GaF3(01-12) with one added GaF3 unit, reaction Ga* + 3 F* + 2 PMe3(g) → GaF3(PMe3)2(g) at the added Ga atom (originally bonded to 6 F), 2.01 nm² surface cell by ωB97M-V//r2SCAN+rVV10 (remark: not checked against measurements) → overall energy of reaction per atom etched 0.42 eV
elementary step Al(C2H5)2Cl* + * → Al(C2H5)Cl* + C2H5* on Al-terminated NiAl(100) by RPBE//rev-vdW-DF2 (remark: this method puts whole depositions too far uphill) → ΔE_rxn (species adsorbed separately) -0.71 eV
amorphous phase of In-Ga-Zn-O with 1:2:1 cation stoichiometry, O atom (of a hydroxyl; neighbours Ga at 1.89 Å (which has 5 O), Zn at 2.00 Å (4 O); H at 0.976 Å; 0.98 Å from the defect) at interstitial H (charge +1; as a hydroxyl; nearest metals Ga at 2.4 Å, Zn at 2.6 Å, Ga at 2.7 Å, Ga at 3.3 Å and In at 3.4 Å) by r2SCAN (remark: such values missed their lab check; a learned potential made the glass; the sign means little, as η is near 1) → ¹⁷O quadrupolar coupling constant C_Q -6.05 MHz, EFG asymmetry parameter η 0.91
α-Al2O3 in R-3c, Ga on Al's site next to Mg on Al's site, charge +1, spin 1, about C1 symmetry, nucleus: O with 3 Al at 1.86 to 2.04 Å, 6.17 Å from the atom with the most spin by HSE06 → ¹⁷O isotropic hyperfine coupling constant -22.4 MHz, ¹⁷O anisotropic hfi parameter (A∥ − a)/2 -52.3 MHz, ¹⁷O quadrupolar coupling constant CQ -11.5 MHz, EFG asymmetry parameter η 0.24, net unpaired spin inside the atomic Voronoi polyhedron 0.659 electrons, atomic s spin population ρs (PAW sphere) 0.010 electrons
Rh(acac)(CO)2 adsorbed on Rh(211) precovered with 1.7 acac per nm², 1.78 nm² cell, acac: acetylacetonate by rev-vdW-DF2 → Bader net charge Q_ads -0.28 e, work function change upon adsorption, ΔΦ -0.12 eV, highest harmonic vibrational frequency of the adsorbate 3102 1/cm
O vacancy near the interface of amorphous Al2O3 on monolayer MoS2, 4.8 Å deep in amorphous Al2O3 from interface 2, site coordinated to 3 Al, EF = 0 measured from the VBM of 1L MoS2, molecular O2 reference by HISS (remark: one site in one model; not checked against measurements) → E^f (q = +1) 3.79 eV, E^f (q = 0) 7.22 eV
a-Hf0.5Zr0.5O2/a-SiO2 stack, Si atom (bonded to 3 O at 1.53 to 1.55 Å; 2.0 Å from the defect's centre; 3.5 Å into the amorphous SiO2 from the interface) at an O vacancy (charge +2; 3.1 Å into the amorphous SiO2 from the interface) in a stack by PBEsol ΔSCF on HSE06 geometries (remark: atoms' shifts narrowly missed their lab check; one small model of the interface; includes a wider rearrangement of the stack; a final state kept from drawing electrons into an empty level; the frozen core made Si's shifts 12% too large in test molecules) → ΔBE (Si 2p, same atom, with defect minus without) 1.82 eV, Si 2p chemical shift due to initial-state effects, relative to the same atom in the defect-free system 1.91 eV, Si 2p ΔBE, final-state part (with defect minus without, same atom) -0.09 eV
monoclinic gallium oxide, substitutional Be impurity at the Ga site next to the Li interstitial, lowest-energy structure taken separately for each charge by HSE06 (remark: not checked against measurements) → (1+/0) thermodynamic transition level above the valence band edge 0.53 eV, rate of change with pressure of ET − EV for the (+1/0) level -5 meV/GPa, d(EC − ET)/dp, +1/0 level 51 meV/GPa
amorphous gallium zinc oxide with an atomic Ga:Zn ratio of 1:5, O atom (bonded to 1 Ga and 3 Zn; 2.86 Å from the defect) at an O vacancy holding one H (charge +1; as H on metal; the missing O was bonded to 1 Ga and 2 Zn; nearest metals Zn at 1.7 Å, Zn at 1.9 Å, Ga at 2.4 Å, Zn at 2.8 Å and Zn at 2.8 Å) by HSE06 on r2SCAN geometries (remark: such values missed their lab check; a learned potential made the glass) → ¹⁷O quadrupolar coupling constant C_Q -3.33 MHz
amorphous indium gallium oxide with an atomic In:Ga ratio of 1:2, Ga atom (bonded to 6 O; 3.77 Å from the defect) at an O vacancy holding one H (charge +1; as H on metal; the missing O was bonded to 1 In and 2 Ga; nearest metals Ga at 1.8 Å, Ga at 1.9 Å, In at 2.1 Å, Ga at 3.0 Å and Ga at 3.3 Å) by LAK on r2SCAN geometries (remark: such values missed their lab check; a learned potential made the glass) → ⁷¹Ga quadrupolar coupling constant C_Q 5.7 MHz
amorphous Ga-Zn oxide (Ga:Zn = 5:1), O atom (bonded to 2 Ga and 1 Zn at 1.80 to 2.07 Å), defect-free, quenched sample 4 by r2SCAN (remark: such values missed their lab check; a learned potential made the glass) → ¹⁷O quadrupolar coupling constant C_Q -4.02 MHz, EFG asymmetry parameter η 0.88
germanium, C at a substitutional site next to Sn at a substitutional site, at the experimental lattice parameters, charge state 0, C_3v symmetry by r2SCAN → average C–Ge bond length (3 bonds of the defect C, 64-site supercell, single k-point) 2.083 angstrom, total spin magnetic moment 0 Bohr magnetons